First-principles data

At the DFT (r2SCAN) level, a freestanding 1.28-nm-thick (100)-oriented thin film of nickel monosilicide (NiSi) (Pnma, No. 62) (20 atomic layers thick, Si surface and Ni subsurface layers on each side, 0.87 Å apart before relaxation) (remark: this method missed its lab check on elements' work functions) shows a work function Φ of 4.95 eV.
According to DD-PBE0, oxygen interstitial (O_i) in amorphous In-Zn oxide with In:Zn = 1:2 (at a site where it rests at charge 0 as a peroxide ion, with O bonded to Zn at 2.00 Å, Zn at 2.07 Å, In at 2.24 Å, and O bonded to In at 2.19 Å, In at 2.51 Å) (remark: a learned potential made the glass; not checked against measurements, and a related check on crystals missed; a single hole may be bound too weakly; one site in one model; a lower form of another sort isn't counted) has a charge-state transition level (0/−) under the CBM of 0.31 eV, a charge-state transition level (−/2−) under the CBM of 1.79 eV, a charge-state transition level (0/−) referenced to the VBM of 2.51 eV and a charge-state transition level (−/2−) referenced to the VBM of 1.03 eV.
According to RPBE//rev-vdW-DF2, the reaction SiF2* → SiF* + F* on Si-terminated Mo3Si(110) has an ETS − EIS, with the adsorbed reactant as initial state of 0.65 eV and an ETS − E(gas-phase reactant) of -0.90 eV.
At the optB88-vdW//r2SCAN+rVV10 level, the reaction N-H* + Hf(NEtMe)4 → N-Hf(NEtMe)3* + HNEtMe (Hf(NEtMe)4 = tetrakis(ethylmethylamido)hafnium) at a full inhibitor layer of butanal (bound by butanal → C4H8O*; 0.9 per nm²) on a-Si3N4 with 4.3 NH2/nm² and 4.3 NH/nm² (1.16 nm² of surface per supercell) (remark: not checked against measurements; its edge-sharing tetrahedra may be unusually reactive; one patch of a glass that a learned potential made; the slab has a lower form) shows an apparent barrier (transition state vs. separated reactants) of -0.98 eV, a change in transition-state energy on inhibition, inhibited minus uninhibited, most favourable site on each surface of -0.02 eV, an adsorbed-product state energy with respect to the isolated reactants of -1.59 eV and a ΔE_rxn (separated reactants → separated products) of -1.06 eV.
According to ωB97M-V//ωB97X-D3(BJ), gas-phase fragmentation of the SiFBr2⁻ anion to SiBr2⁻ and atomic fluorine (remark: not checked against measurements) has an energy of dissociation at 0 K of 6.24 eV.
According to harmonic transition-state theory on r2SCAN+rVV10//rev-vdW-DF2, (CH3)3CN* dissociation to CH3C(CH2)(CH3)N* + H* over Si-precovered, Si-terminated tetragonal MoSi2(112) (16.9 adatoms/nm²) (slab area 1.24 × 10⁻¹⁴ cm² per cell) (remark: the same calculation in rev-vdW-DF2 missed its lab check on clean surfaces' barriers; the surface itself rearranges; the layer rearranges into a lower form than its reference; the layer has a lower arrangement that the search missed; counts from the reactant's rearranged layer) has a decadic logarithm of the forward rate coefficient in s⁻¹ at 200 °C of -8.9, a decadic logarithm of the forward rate coefficient in s⁻¹ at 300 °C of -5.2, a decadic logarithm of the forward rate coefficient in s⁻¹ at 400 °C of -2.6 and a log10 of the backward rate constant in site⁻¹ s⁻¹ at 300 °C and unit coverages of -12.2.
According to transition-state theory on optB88-vdW//r2SCAN+rVV10, B2H6 adsorbed on a-Al2O3 with a surface OH coverage of 7.2 per nm² (1.11 nm² of surface per supercell) (remark: not checked against measurements; includes a surface proton's move; one patch of a glass that a learned potential made; the slab has a lower form) has a molecular desorption activation energy from the local Arrhenius slope at 250 °C of 0.45 eV, a log10 of the first-order rate constant for molecular desorption in s⁻¹ at 150 °C of 9.7, a log10 of the first-order rate constant for molecular desorption in s⁻¹ at 250 °C of 10.8, a log10 of the first-order rate constant for molecular desorption in s⁻¹ at 350 °C of 11.5 and a log10 of the first-order rate constant for molecular desorption in s⁻¹ at 450 °C of 11.9.
According to hybrid DFT (HSE06), the Au(Si) defect in 4H-silicon carbide (P63mc, No. 186) (hexagonal Si site, spin moment 2 μB in charge state -1 and 1 μB in charge state -2) has a ΔQ in the one-dimensional configuration coordinate diagram (-1/-2) of 1.10 amu^½ Å and a ΔR_max between charge states -1 and -2 of 0.06 Å.
At the hybrid DFT (HSE06) level, the V(O)–Sn(Hf) pair in monoclinic hafnium oxide (oxygen site having 3 hafnium neighbours, mean distance 2.08 Å, excess of spin-up over spin-down worth 1 μB at charge +1 and 0 μB at charge 0) (remark: one charge is never the lowest (negative U); the host also self-traps holes; such values missed their lab check) shows a free-to-bound emission linewidth at 0 K (hole capture in charge state 0) of 0.49 eV.
At the transition-state theory on ωB97M-V//r2SCAN+rVV10 level, the reaction Mo(PhEt)(PhEt·H)* + H2 → MoH(PhEt)* + PhEt·H2 on amorphous SiO2 with 4.1 OH per nm², carrying the product of O-H* + Mo(PhEt)2 → O-Mo(PhEt)(PhEt·H)* (10 Pa gas pressure, 1.45 nm² cell) (remark: not checked against measurements; a lower path may exist; one patch of a glass that a learned potential made; the precursor's own reaction is doubtful; the slab has a lower form; with estimated vibrations) shows a log10 of net reaction events per site per second at 150 °C, disregarding competing reactions of -11.6, a log10 of net reaction events per site per second at 250 °C, disregarding competing reactions of -7.9, a log10 of net reaction events per site per second at 350 °C, disregarding competing reactions of -5.5 and a log10 of net reaction events per site per second at 450 °C, disregarding competing reactions of -3.9.
According to transition-state theory on r2SCAN+rVV10, acetylacetone (enol) adsorbed on hydroxylated monoclinic ZrO2(-111), with 4.5 bridging OH per nm² (1.33 nm² cell, gas at 10 Pa) (remark: not checked against measurements) has a log10(equilibrium coverage) of the molecularly adsorbed species at 250 °C, as a fraction of sites and with reactions neglected of -2.9.
At the DFT (r2SCAN) level, an In atom (bonded to 6 O at 2.09 to 2.63 Å) in a-InGaZnO4 obtained at a quenching rate of 3 K ps⁻¹ (pristine structure from quench run 8) (remark: such values missed their lab check, which had only other elements; a learned potential made the glass) shows a ¹¹⁵In quadrupolar coupling constant C_Q of -244 MHz and a η (EFG) of 0.76.